| crystal | symmetry | system | experimental value | functional | remark | enthalpy of formation [eV atom⁻¹] |
|---|---|---|---|---|---|---|
| In2SeS | P-6m2 | - | - | LDA | - | -0.54 |
| AgCuF$_{2}$ | P4/mmm | - | - | PBE+D3(BJ) | - | -0.75 |
| Bi$_{3}$Te$_{2}$Se | P$\bar{3}$m1 | - | - | r²SCAN+D3(BJ)-ATM | - | -0.25 |
| HfZr$_{3}$O$_{8}$ | Amm2 | - | - | LAK | doubtful: it includes the strain energy of another functional's geometry | -3.82 |
| TiCrSe2 | P-3m1 | - | - | PET-OMat-S (machine-learned potential) | - | -0.68 |
| Cu2SeTe | P-6m2 | - | - | PBE | - | -0.01 |
| WHfO4 | P21/c | - | - | PBEsol | - | -2.60 |
| LiMgPdSn-type RuFeCoSi | - | - | - | LDA | - | -0.33 |
| trirutile-type Li$_{2}$MoF$_{6}$ | P4$_{2}$/mnm | - | - | PBEsol | - | -2.69 |
| Au2MnBa | P4/mmm, #123 | - | - | PBEsol | - | -0.14 |
| BaCd4La | F-43m | - | - | AM05 | doubtful: it includes the strain energy of another functional's geometry | -0.31 |
| WMoN2 | P3m1 | P3m1 order with 6% unlike pairs | - | PET-OMat-S (machine-learned potential) | - | -0.39 |
| Be$_{3}$NF$_{3}$ | Pm$\bar{3}$m | - | - | PBEsol | - | -2.15 |
| Zn$_{4}$SnSiO$_{8}$ | C2/m | - | - | SevenNet-0 (machine-learned potential) | - | -1.71 |
| AgSn | R$\bar{3}$m | - | - | PBEsol | - | 0.02 |
| CdBe$_{3}$SSe$_{3}$ | R3m | - | - | LDA | - | -0.74 |
| Ge$_{3}$S$_{2}$Se$_{4}$ | P$\bar{3}$m1 | - | - | r²SCAN+D3(BJ) | - | -0.22 |
| BaAl$_{2}$Te$_{4}$ | I422 | - | - | SCAN | - | -1.01 |
| FeBiCl | Pmn21 | - | - | SevenNet-l3i5 (machine-learned potential) | - | -0.08 |
| Th$_{2}$FeS$_{5}$ | C2/c | spins ferromagnetic | - | LDA | doubtful: it includes the strain energy of another functional's geometry | -1.67 |
| SrCaF$_{4}$ | P4/mmm | - | - | WC | - | -3.92 |
| Hg2AgF3 | P-3m1 | - | - | PBEsol | - | -0.89 |
| Si$_{3}$C$_{2}$Ge | Imm2 | - | - | PBEsol | - | 0.09 |
| LiAsSe$_{2}$ | Cm | - | - | PBE | doubtful: it includes the strain energy of another functional's geometry | -0.54 |
| NbMoGe$_{2}$Si$_{2}$ | F222 | - | - | MS2 | doubtful: it includes the strain energy of another functional's geometry | -0.28 |
| fluorite-type PtGa$_{2}$ | - | - | - | PBE | - | -0.57 |
| ScP$_{2}$S$_{4}$Cl | P4/mmm | - | - | SCAN | doubtful: it includes the strain energy of another functional's geometry | -0.53 |
| HfZr$_{3}$S$_{8}$ | C2/m | - | - | PBEsol | - | -1.37 |
| NiAs-type MoN | P63/mmc | - | MoN (phase not stated): formation enthalpy = -70 kJ/mol | PBEsol | - | -0.61 |
| Ba$_{2}$LaAg$_{5}$Se$_{6}$ | C2/m | - | - | MACE-MPA-0 (machine-learned potential) | - | -1.05 |
| TaW3S6Te2 | P3m1 | - | - | rev-vdW-DF2 | doubtful: it includes the strain energy of another functional's geometry | -0.76 |
| InSc$_{3}$Al$_{2}$N$_{6}$ | P3m1 | - | - | LDA | doubtful: it includes the strain energy of another functional's geometry | -1.47 |